Computed values

r2SCAN+U run on MgCrF₆ (R-3) finished: highest mode slope = -0.2 cm-1/GPa, highest mode Gruneisen parameter = -0.01, least Gruneisen parameter of modes from 50 cm-1 = -0.01, bulk modulus = 24 GPa
r2SCAN run on ScNiSn (Pnma) finished: highest mode slope = 4.0 cm-1/GPa, highest mode Gruneisen parameter = 1.70, least Gruneisen parameter of modes from 50 cm-1 = 0.5, bulk modulus = 106 GPa
r2SCAN run on TaRu7 (P-6m2) finished: highest mode slope = 2.1 cm-1/GPa, highest mode Gruneisen parameter = 2.91, least Gruneisen parameter of modes from 50 cm-1 = 1.8, bulk modulus = 312 GPa
r2SCAN run on ThIrGa (P-62m) finished: highest mode slope = 2.6 cm-1/GPa, highest mode Gruneisen parameter = 1.83, least Gruneisen parameter of modes from 50 cm-1 = 1.4, bulk modulus = 138 GPa
r2SCAN run on YFe2Si2 (I4/mmm) finished: highest mode slope = 5.6 cm-1/GPa, highest mode Gruneisen parameter = 1.73, least Gruneisen parameter of modes from 50 cm-1 = 1.23, bulk modulus = 127 GPa
r2SCAN run on MnSc2Se2S2 (Cm) finished: highest mode slope = 5.6 cm-1/GPa, highest mode Gruneisen parameter = 1.03, least Gruneisen parameter of modes from 50 cm-1 = 0.6, bulk modulus = 61 GPa
r2SCAN run on L1₂-ordered Pt₃Ag finished: highest mode slope = 2.2 cm-1/GPa, highest mode Gruneisen parameter = 2.44, least Gruneisen parameter of modes from 50 cm-1 = 2.4, bulk modulus = 222 GPa
r2SCAN+rVV10 run on In3AlSb4 (P-43m) finished: highest mode slope = 8.8 cm-1/GPa, highest mode Gruneisen parameter = 1.44, least Gruneisen parameter of modes from 50 cm-1 = -2.3, bulk modulus = 49 GPa
r2SCAN run on K₂CdO₂ (Pbcn) finished: highest mode slope = 9.2 cm-1/GPa, highest mode Gruneisen parameter = 0.94, least Gruneisen parameter of modes from 50 cm-1 = -0.9, bulk modulus = 46 GPa
r2SCAN run on LaIr₂B₂C (I4/mmm) finished: highest mode slope = 7.2 cm-1/GPa, highest mode Gruneisen parameter = 1.40, least Gruneisen parameter of modes from 50 cm-1 = 1.1, bulk modulus = 227 GPa
r2SCAN run on ThPdIn (P-62m) finished: highest mode slope = 3.6 cm-1/GPa, highest mode Gruneisen parameter = 2.15, least Gruneisen parameter of modes from 50 cm-1 = 1.4, bulk modulus = 105 GPa
r2SCAN+U run on Ni₂Co₃O₈ (P-1) (remark: In frozen waves, with the same functional and other k-points, the mode nearest to the one at 129 cm⁻¹ lies at 149, so that frequency is doubtful) finished: highest mode slope = 5.3 cm-1/GPa, highest mode Gruneisen parameter = 1.20, least Gruneisen parameter of modes from 50 cm-1 = -5.6, bulk modulus = 160 GPa
r2SCAN run on malayaite (CaSnSiO₅) finished: highest mode slope = 5.8 cm-1/GPa, highest mode Gruneisen parameter = 0.72, least Gruneisen parameter of modes from 50 cm-1 = -0.7, bulk modulus = 120 GPa
r2SCAN run on Ba₃Al₂Sn₂ (Immm) finished: highest mode slope = 10.7 cm-1/GPa, highest mode Gruneisen parameter = 0.96, least Gruneisen parameter of modes from 50 cm-1 = 0.81, bulk modulus = 33 GPa
r2SCAN+rVV10 run on Li(O2)4 (R-3m) finished: highest mode slope = -0.2 cm-1/GPa, highest mode Gruneisen parameter = 0.00, least Gruneisen parameter of modes from 50 cm-1 = -0.01, bulk modulus = 23 GPa
r2SCAN run on LaPtAl (Pnma) finished: highest mode slope = 4.4 cm-1/GPa, highest mode Gruneisen parameter = 1.61, least Gruneisen parameter of modes from 50 cm-1 = 1.1, bulk modulus = 97 GPa
r2SCAN run on weberite-type Y₃TaO₇ (C222₁) finished: highest mode slope = 3.6 cm-1/GPa, highest mode Gruneisen parameter = 0.56, bulk modulus = 141 GPa
r2SCAN run on KNaTeO₃·3H₂O (P31c) finished: highest mode slope = 3.1 cm-1/GPa, highest mode Gruneisen parameter = 0.03, least Gruneisen parameter of modes from 50 cm-1 = -0.21, bulk modulus = 29 GPa
r2SCAN run on zirconium thallium carbide MAX phase finished: highest mode slope = 4.8 cm-1/GPa, highest mode Gruneisen parameter = 1.05, least Gruneisen parameter of modes from 50 cm-1 = 0.98, bulk modulus = 124 GPa
r2SCAN run on LuYO2(O2) (Cm) finished: highest mode slope = 4.1 cm-1/GPa, highest mode Gruneisen parameter = 0.75, least Gruneisen parameter of modes from 50 cm-1 = 0.75, bulk modulus = 164 GPa
r2SCAN+U run on Ruddlesden–Popper potassium tetrafluoronickelate finished: highest mode slope = 19.1 cm-1/GPa, highest mode Gruneisen parameter = 2.30, least Gruneisen parameter of modes from 50 cm-1 = 0.28, bulk modulus = 55 GPa; vs measured: bulk modulus = 56.3 GPa (powder, 298 K, high-pressure XRD)
r2SCAN run on Sr₇H₁₂Cl₂ (P-6) finished: highest mode slope = 23.3 cm-1/GPa, highest mode Gruneisen parameter = 0.87, least Gruneisen parameter of modes from 50 cm-1 = 0.7, bulk modulus = 41 GPa
r2SCAN run on Sr6CaHf(BO3)6 (R-3) finished: highest mode slope = 2.3 cm-1/GPa, highest mode Gruneisen parameter = 0.11, bulk modulus = 68 GPa
r2SCAN+rVV10 run on Cd₄BeSe₅ (I-4) finished: highest mode slope = 14.8 cm-1/GPa, highest mode Gruneisen parameter = 1.94, least Gruneisen parameter of modes from 50 cm-1 = -1.3, bulk modulus = 58 GPa